{"formula": "C23H12F3NO6S4", "sg": "P-1", "case": "at 2 GPa", "xc": "r2SCAN+D3(BJ)", "hole mass (harmonic mean over directions) [m_e]": 3.970}
{"formula": "CaBi2TiO6", "sg": "R3", "xc": "DFT-r2SCAN", "hole mass (harmonic mean over directions) [m_e]": 2.578}
{"formula": "La₂ScInO₆", "sg": "C2/m, #12", "xc": "r2SCAN+rVV10", "remark": "doubtful", "hole mass (harmonic mean over directions) [m_e]": 1.347}
{"formula": "C₄H₄TlI₃N₂", "sg": "P-1, #2", "xc": "rVV10", "remark": "doubtful", "hole mass (harmonic mean over directions) [m_e]": 3.207}
{"formula": "Mg2SnSiAs4", "sg": "I-4", "case": "+2% biaxial strain in the (100) plane, other dimensions held", "xc": "DFT-PBEsol", "hole mass (harmonic mean over directions) [m_e]": 0.183, "median energy of the optical transitions [eV]": 3.331, "energy relative to the unstrained cell [meV/atom]": 7.406, "mean in-plane stress, positive in tension [GPa]": 2.260}
{"formula": "BeZn₂Se₂Te", "sg": "P3m1, #156", "xc": "TM", "hole mass (harmonic mean over directions) [m_e]": 0.328}
{"formula": "InTeCl (indium telluride chloride)", "sg": "C2/m, #12", "xc": "DFT (LDA)", "remark": "doubtful: the cells may differ in a second way, such as a distortion that only some of them made, so their differences needn't come from the stated change", "hole mass (harmonic mean over directions) [m_e]": 0.738}
{"formula": "Sr₂SiCN₄", "sg": "C2/m, #12", "case": "biaxial ε_∥ = -0.8%, (001) plane", "xc": "DFT-PBEsol", "hole mass (harmonic mean over directions) [m_e]": 1.185, "energy relative to the unstrained cell [meV/atom]": 0.602, "mean in-plane stress, positive in tension [GPa]": -0.637}